Computed values

crystal	case	theory	remark	isotropic part of the ⁷⁵As hyperfine interaction [MHz]	b(⁷⁵As) (anisotropic hf term, A∥ = a + 2b) [MHz]
zinc-blende gallium arsenide	complex of Si replacing As and Zn replacing Ga, charge -1, spin 1/2, about C3v symmetry, nucleus: As with 4 Ga at 2.45 to 2.48 Å, 3.95 Å from the atom with the most spin, mean of 3 alike	HSE	the isotropic part lacks core polarization; in a test radical the isotropic part was over 25% off the all-electron value	36.8	15.8